DFT results

Q: What does r²SCAN on HSE06 geometries give for a Cr-for-Si substitution in Si2N2O in Cmc21, #36 (charge 0, spin 1, about C1 symmetry, nucleus: Cr with 1 O at 1.73 Å and 3 N at 1.82 to 1.84 Å, part of the defect and with the most spin) (remark: not checked against measurements)?
A: The ⁵³Cr quadrupolar coupling constant CQ is -4.49 MHz.

Task: estimate the r²SCAN on HSE06 geometries result for Cr on La's site in hexagonal La2O3 in P-3m1 (charge +1, spin 1, about C3v symmetry, nucleus: Cr with 4 O at 1.77 to 1.82 Å, part of the defect and with the most spin) (remark: not checked against measurements).
Answer: ⁵³Cr quadrupolar coupling constant CQ -2.11 MHz